Hf-Ti-Rh compound Hf2TiRh (#123) | DFT (LDA) | ΔH_f -0.48 eV per atom
Rh-Pt-Al compound RhPtAl2 (#47) | r2SCAN+SOC | ΔH_f -1.06 eV per atom
yttrium gold nickel germanide (YAuNiGe2) (#119) | OFR2 (remark: doubtful: it includes the strain energy of another functional's geometry) | ΔH_f -0.55 eV per atom
Ti-W compound Ti2W (#164) | PET-OMAD-S (machine-learned potential) | ΔH_f 0.00 eV per atom
L12 FeCu3 (#221) | DFT-PBEsol (remark: not the ground state) | ΔH_f 0.24 eV per atom
barium tin nitride (BaSnN) (#131) | DFT-r2SCAN | ΔH_f -0.28 eV per atom
Hf-Ta-Sn compound Hf2TaSn (#63) | AM05 (remark: doubtful: it includes the strain energy of another functional's geometry) | ΔH_f -0.24 eV per atom
gold indium gallium telluride (Au2InGaTe4) (#1) | optB88-vdW (remark: doubtful: it includes the strain energy of another functional's geometry) | ΔH_f -0.14 eV per atom
strontium orthogermanate (#11) | r2SCAN+D3(BJ) (remark: doubtful: it includes the strain energy of another functional's geometry) | ΔH_f -2.73 eV per atom
Sr6STeSe4 (C2/m) | SOGGA11 (remark: doubtful: it includes the strain energy of another functional's geometry) | ΔH_f -1.88 eV per atom
Mg2Pd2Al (Immm) | MACE-MPA-0 (machine-learned potential) | ΔH_f -0.66 eV per atom
zirconium hafnium aluminum carbide (Zr3Hf2AlC2) (#156) | OFR2 (remark: doubtful: it includes the strain energy of another functional's geometry) | ΔH_f -0.66 eV per atom
Ba-Mg-Au compound Ba2MgAu (#123) | AM05 | ΔH_f -0.32 eV per atom
Li2Cd2PSb (#160) | TPSS (remark: doubtful: it includes the strain energy of another functional's geometry) | ΔH_f -0.38 eV per atom
Hf-Au-Li compound HfAuLi2 (#216) | SevenNet-l3i5 (machine-learned potential) | ΔH_f -0.14 eV per atom
Ba3SiS4O (#160) | WC (remark: doubtful: it includes the strain energy of another functional's geometry) | ΔH_f -1.94 eV per atom
ZnGa6SiN8 (#111) | r2SCAN+D3(BJ)-ATM | ΔH_f -0.71 eV per atom
BaSrCaFeSe6 (#216) | DFT-r2SCAN | ΔH_f -1.20 eV per atom
Ca-La-Au compound CaLaAu4 (#44) | DFT-PBEsol | ΔH_f -0.74 eV per atom
Sr4AsI5 (#12) | PET-OMat-S (machine-learned potential) | ΔH_f -1.72 eV per atom
BeHg6Se5Te2 (#160) | DFT-r2SCAN | ΔH_f -0.27 eV per atom
Mg2CdZnSeS3 (#6) | OFR2 | ΔH_f -1.10 eV per atom
InGaPAs (#17) | SCAN (remark: doubtful: it includes the strain energy of another functional's geometry) | ΔH_f -0.34 eV per atom
RbYSSe (#160) | PET-OMAD-S+D3(BJ) (machine-learned potential) | ΔH_f -1.93 eV per atom
potassium rhodium telluride (KRhTe2) (#166) | DFT-r2SCAN | ΔH_f -0.74 eV per atom
W2Nb2CN (#156) | DFT-PBEsol | ΔH_f -0.40 eV per atom
La-Lu-Cu-Ag compound La2Lu4CuAg (#107) | optPBE-vdW | ΔH_f -0.08 eV per atom
Pb3HgSTe3 (#6) | rSCAN | ΔH_f -0.35 eV per atom
Y-Pt-Ni compound YPtNi (#74) | DFT-PBEsol | ΔH_f -0.85 eV per atom
In2CF2 (P-3m1) | DFT-PBEsol | ΔH_f -0.78 eV per atom
Ba-Sr-Zn-In compound BaSr3Zn4In4 (#6) | BEEF-vdW | ΔH_f -0.36 eV per atom
SnGe5C2 (#160) | PET-MAD-S 1.6 (machine-learned potential) | ΔH_f 0.52 eV per atom